Computed values

HSE06 gives Cu2Ac2O5(100) (space group C2/m, monoclinic) (12.7 Å thick film) a WF of 4.03 eV.

r2SCAN gives Y2TeSe (space group R3m) (remark: doubtful: the average over energy may be far from the value at the Fermi level itself, and can even change the other way) a DOS within ~0.4 eV of EF of 0.342 states/eV per atom.

r2SCAN predicts that the (11-20) surface of CoNiSn4 (space group R-3m) (4.3 Å film) has a DOS within ~0.2 eV of EF of 0.624 states/eV per atom.

r2SCAN-L gives Al4Au2YSi (space group P4/nmm, tetragonal) a DOS within ~0.4 eV of EF of 0.219 states/eV per atom.

r2SCAN gives Pd7SeTe8 (space group Cm, monoclinic) (dopants on mutually distant sites) a DOS within ~0.4 eV of EF of 0.538 states/eV per atom.

PBEsol predicts that a germanium-on-copper substitution (site 2 of 2) in Cu3BaO4 (space group Cmmm, orthorhombic) (on 1 of 12 sublattice sites) (remark: doubtful) has a ΔE_sub of -1.07 eV.

r2SCAN+rVV10 gives Co5NbSc4(101) (space group P4/mmm, tetragonal) (12.1 Å thick film) (remark: doubtful: it includes the strain energy of another functional's geometry) an E_surf of 2.49 J/m2.

PBEsol predicts that CrAgSrTe3 (space group P21/m, monoclinic) has a magnetic moment of 0.50 μ_B/atom.